First-principles data

formula & case & method & remark & result \\
\hline
amorphous SiO₂ surface with an OH density of 4.1 nm⁻² and chemisorbed O-Co(C₅H₅)* formed when cobaltocene reacts at O-H* and releases CpH & H2 adsorbed, 1.45 nm² cell & optB88-vdW//r²SCAN+rVV10 & not checked against measurements; one patch of a glass that a learned potential made; the precursor's own reaction is doubtful; the slab has a lower form & molecular adsorption energy (negative if bound) -0.82 eV \\
clean (0001) facet of Ru & reaction [C5H6O2]H* + Hf(OtBu)4 → [C5H6O2]Hf(OtBu)3* + tBuOH (Hf(OtBu)4 = tetrakis(tert-butoxo)hafnium) at a full inhibitor layer of acetylacetone (enol) (bound by Hacac → C5H7O2* + ½ H2; 2.5 per nm²), 1.57 nm² cell, gas at 10 Pa & transition-state theory on optB88-vdW//r²SCAN+rVV10 & not checked against measurements; with estimated vibrations & log10 of the net rate per site in s⁻¹, ignoring competing reactions (150 °C) -0.8; log10 of the net rate per site in s⁻¹, ignoring competing reactions (250 °C) -0.6; log10 of the net rate per site in s⁻¹, ignoring competing reactions (350 °C) -0.8 \\
W(110) + (2×1)-O(3-fold hollow) at θ = 1/2 & reaction RuCp2 → C10H9Ru* + H* (by C-H scission, on the surface's metal atoms; RuCp2 = bis(cyclopentadienyl)ruthenium), 1.13 nm² cell, gas at 10 Pa & transition-state theory on rev-vdW-DF2//r²SCAN+rVV10 & this method missed its lab check on sticking probabilities & Arrhenius activation energy of the reaction from the adsorbed state (250 °C) 0.54 eV; log10 of the rate constant of the reaction from the adsorbed state in s⁻¹ (250 °C) 7.0; log10 of the reverse rate constant in s⁻¹ (250 °C) 4.7; log10 of the reaction probability per collision (250 °C) -4.2 \\
TiN(111) with θ(O) = 1 at the next N sites and θ(H) = 1/3 on top of the O & reaction Ru(acac)2(CO)2 → Ru(acac)2(CO)* + CO (Ru(acac)2(CO)2 = bis(acetylacetonato)dicarbonylruthenium), 1.62 nm² cell & rev-vdW-DF2//r²SCAN+rVV10 & not checked against measurements & reaction energy (from the separated reactants to the adsorbed products) -0.29 eV; reaction energy (from the separated reactants to the separated products) -0.04 eV; desorption energy of the gaseous product 0.25 eV \\
amorphous HfO₂ surface with an OH density of 6.7 nm⁻² and chemisorbed O-Co(C₅H₅)* formed when cobaltocene reacts at O-H* and releases CpH & reaction Co(C5H5)* + H2 → CoH* + CpH, 1.19 nm² cell & optB88-vdW//r²SCAN+rVV10 & not checked against measurements; one patch of a glass that a learned potential made; the precursor's own reaction is doubtful; the reference surface relaxed to a lower form & reaction energy (from the separated reactants to the adsorbed products) 0.56 eV; reaction energy (from the separated reactants to the separated products) 2.38 eV; desorption energy of the gaseous product 1.82 eV \\
clean (110) facet of Cu & reaction [C5H14NSi]* + HfCl4 → Cl* + [C5H14NSi]HfCl3* at a full inhibitor layer of (dimethylamino)trimethylsilane (bound by SiMe3(NMe2) → SiC5H14N* + ½ H2; 1.9 per nm²), 1.08 nm² cell & rev-vdW-DF2//r²SCAN+rVV10 & not checked against measurements; from a constrained structure, not a true saddle; the top may be a constrained point on the way into the layer & transition-state energy (relative to the separated reactants) -0.37 eV \\
clean (110) facet of Mo & reaction Mo(NtBu)2(NMe2)2 → Mo(NtBu)(NMe2)2* + NtBu* (Mo(NtBu)2(NMe2)2 = bis(tert-butylimido)bis(dimethylamido)molybdenum) at a full inhibitor layer of trimethoxy(propyl)silane (bound by Si(nPr)(OMe)3 → SiC5H13O2* + CH2O* + ½ H2; 2.0 per nm²), 1.54 nm² cell, gas at 10 Pa & transition-state theory on r²SCAN+rVV10 & not checked against measurements; from a constrained structure, not a true saddle; its electronic state is in doubt; with estimated vibrations & log10 of the prefactor of the reaction from the adsorbed state in s⁻¹ (250 °C) 9.5 \\
amorphous MoO3 with 4.1 OH per nm² (a model of molybdenum's native oxide) & reaction Hf(MeCp)2Me2 → HfC13H17* + CH3* (Hf(MeCp)2Me2 = dimethylbis(methylcyclopentadienyl)hafnium), 1.46 nm² cell & optB88-vdW//r²SCAN+rVV10 & not checked against measurements; its electronic state is in doubt; one patch of a glass that a learned potential made; the path was followed in a higher electronic state; the product isn't quite the equation's & reaction energy (from the separated reactants to the adsorbed products) -2.27 eV \\
uncovered cubic TaN(100) in a distorted form & reaction MoCl5 → MoCl4* + Cl* at a full inhibitor layer of 3-hexyne (bound by hexyne → C6H9* + ½ H2; 3.2 per nm²), 1.54 nm² cell & optB88-vdW//r²SCAN+rVV10 & not checked against measurements; from a constrained structure, not a true saddle; its electronic state is in doubt; the ideal slab's distortion is peculiar to this cell; the inhibitors move aside, over an unknown barrier; the top may be a constrained point on the way into the layer & transition-state energy (relative to the separated reactants) 0.19 eV; shift of the transition-state energy by the inhibitor (inhibited less uninhibited surface, each at its best site) 6.93 eV \\
β-phase Si₃N₄ (0001) facet with areal densities [Cl] = 6.0 nm⁻² and [NH] = 6.0 nm⁻² & reaction Cl* + Hf(NMe2)4 → NMe2* + HfCl(NMe2)3 (Hf(NMe2)4 = tetrakis(dimethylamido)hafnium), 1.50 nm² cell, gas at 10 Pa & transition-state theory on ωB97M-V//r²SCAN+rVV10 & r2SCAN+rVV10 missed its lab check on sticking probabilities & Arrhenius activation energy of the reaction from the adsorbed state (250 °C) 1.99 eV; log10 of the rate constant of the reaction from the adsorbed state in s⁻¹ (250 °C) -10.5; log10 of the reverse rate constant in s⁻¹ (250 °C) -18.0; log10 of the reaction probability per collision (250 °C) -24.0 \\
amorphous Al2O3 with 7.2 OH per nm² & reaction O-[C8H11O2Si]* + MoCl5 → O-MoCl4* + [C8H11O2Si]Cl at a full inhibitor layer of trimethoxy(phenyl)silane (bound by SiPh(OMe)3 + H* → SiC8H11O2* + CH4O; 1.8 per nm²), 1.11 nm² cell, gas at 10 Pa & transition-state theory on r²SCAN+rVV10 & not checked against measurements; a product has no bond to the surface, and might desorb; an unconfirmed saddle; one patch of a glass that a learned potential made; the slab has a lower form; with estimated vibrations & log10 of the reverse rate constant in s⁻¹ (400 °C) 4.4 \\